formula & symmetry & system & theory & result \\
\hline
Ta$_{4}$MoSSe$_{9}$ & Cm & bismuth incorporated on the selenium sublattice (site 9 of 9), substitution level 1/27 & r²SCAN+D3(BJ) & density of states within about 0.4 eV of the Fermi level 0.634 states/eV per atom \\
intermetallic Pt$_{2}$PdNi$_{5}$ & R3m & - & DFT (LDA) & density of states within about 0.4 eV of the Fermi level 1.521 states/eV per atom; spin polarisation near the Fermi level -57.06 %; largest spin moment on one atom 0.742 μB \\